Compound  Symmetry  System  Functional  Length of lattice vector a [Å]  Lattice parameter c [Å]  ρ [g/cm3]  avg. NN distance rNN [Å]  Smallest first-neighbour distance of strontium [Å]  Longest center-to-vertex distance in the Sr coordination polyhedron [Å]
Sr2Ag2PAs  P-6m2  at 1 GPa  HSE06  4.467  8.267  5.775  2.815  3.287  3.323